First-principles data

sublimation Mn2(C7H12N3)2(C5H5)2(s) → Mn2(C7H12N3)2(C5H5)2(g) (C7H12N3 has SMILES C1CN=C2[N-]CCCN2C1), molecular solid, space group: P-1, formula units per primitive cell: 1 by PBE0-D4//rev-vdW-DF2 (remark: the same calculation in rev-vdW-DF2 missed its lab check on differences between like compounds; the crystal's bond lengths may be wrong, to judge by measurements) => static sublimation energy (no vibrations) 167.7 kJ/mol, sublimation enthalpy at 298 K 161.8 kJ/mol, D4 dispersion part of the static sublimation energy 165.3 kJ/mol